DFT results

## Si vacancy with added 3 H near the interface of Si2N2O on Si(001), at a depth of 3.5 Å in the Si from interface 1
HSE06 results
remark: one site in one model; a broken-symmetry spin state; an unsure charge correction; not checked against measurements
E_bind(3 H) referenced to free atoms, positive for binding, q = +1 for both initial and final states: 11.06 eV
energy released on binding 3 free H atoms, EF = E_VBM of Si: 11.26 eV
binding energy relative to 3 atomic H (positive if bound), Fermi level at the center of the Si bandgap: 10.57 eV

## V_In–3H complex near the interface of a-HfO2 on a-In2O3, 3.0 Å into the a-In2O3 from interface 1
HISS results
remark: one site in one model; includes a wider rearrangement of the stack; a broken-symmetry spin state; not checked against measurements
E_bind(3 H) referenced to free atoms, positive for binding, q = +2 for both initial and final states: 13.71 eV